crystal & space group & system & method & result \\
\hline
WSTe & F$\bar{4}$3m, cubic & - & DFT-LDA & DOS within ~0.4 eV of E$_{F}$ 0.660 states/eV per atom \\
HfNbN$_{2}$ & Pbcm, orthorhombic & - & HISS+SOC & DOS within ~0.4 eV of E$_{F}$ 0.216 states/eV per atom \\
MnNi$_{3}$Zn$_{2}$ & P$\bar{3}$m1, trigonal & Al substituting for Ni (next to 1 Mn and 7 Zn), on 1 of 18 sublattice sites & r²SCAN & DOS within ~0.4 eV of E$_{F}$ 0.418 states/eV per atom; spin polarization near the Fermi level -16.40 %; maximum site-projected spin moment 3.702 Bohr magnetons \\
AgCuIn$_{4}$ & Fmmm, orthorhombic & - & HSE & DOS within ~0.4 eV of E$_{F}$ 0.305 states/eV per atom \\
Ba$_{2}$YHfO$_{6}$ & Fm$\bar{3}$m, cubic & neutral Ba vacancy, 40-atom supercell & HSE & DOS within ~0.4 eV of E$_{F}$ 0.703 states/eV per atom \\
Ca$_{2}$Ir$_{3}$PtSi$_{4}$ & C222, orthorhombic & Fe substituting for Ir (4-fold site), on 1 of 9 sublattice sites & HSE & DOS within ~0.4 eV of E$_{F}$ 0.352 states/eV per atom \\
Hf$_{3}$AuCu$_{2}$Zn$_{3}$ & P31m, trigonal & neutral Zn vacancy, 27-atom supercell & HSE12s & DOS within ~0.4 eV of E$_{F}$ 0.582 states/eV per atom \\
Sc$_{3}$PdO & Cmcm, orthorhombic & N substituting for O, on 1 of 6 sublattice sites & GAM & DOS within ~0.4 eV of E$_{F}$ 0.855 states/eV per atom \\
NiAu$_{3}$ & P4/mmm, tetragonal & Li substituting for Au (next to 12 Au), on 1 of 24 sublattice sites & r²SCAN & DOS within ~0.4 eV of E$_{F}$ 0.846 states/eV per atom \\
MgV$_{2}$O$_{4}$ & I4$_{1}$/amd, tetragonal & Pt substituting for vanadium, on 1 of 8 sublattice sites & vdW-DF-cx & DOS within ~0.4 eV of E$_{F}$ 0.572 states/eV per atom; spin polarization near the Fermi level -2.56 %; total spin moment per cell 2.086 Bohr magnetons; maximum site-projected spin moment 1.690 Bohr magnetons \\
Pd2Ge3 & Pnma & Co substituting for Pd (6-fold site), 6.25% Co & HISS & DOS within ~0.4 eV of E$_{F}$ 0.184 states/eV per atom \\
Co$_{4}$AgAl$_{5}$ & P4/mmm, tetragonal & Cu substituting for Ag, on 1 of 4 sublattice sites & GGA-PBEsol & DOS within ~0.4 eV of E$_{F}$ 0.469 states/eV per atom; spin polarization near the Fermi level 3.61 %; maximum site-projected spin moment 0.145 Bohr magnetons \\